First-principles data

Q: What does r²SCAN give for Sc3Ni2Ge4 (C2/m)?
A: The plasma frequency is 2.80 eV, the rms Fermi velocity is 3.73 ×10⁵ m/s, the resistivity times mean free path is 24.7 ×10⁻¹⁶ Ω m², the lowest plasma frequency is 1.88 eV, the highest plasma frequency is 3.23 eV and the resistivity times mean free path along best axis is 19.7 ×10⁻¹⁶ Ω m².

Task: estimate the r²SCAN result for Sc3O2S2 (C2/m).
Answer: plasma frequency 2.50 eV, rms Fermi velocity 3.11 ×10⁵ m/s, resistivity times mean free path 26.5 ×10⁻¹⁶ Ω m², lowest plasma frequency 1.48 eV, highest plasma frequency 3.34 eV and resistivity times mean free path along best axis 16.5 ×10⁻¹⁶ Ω m²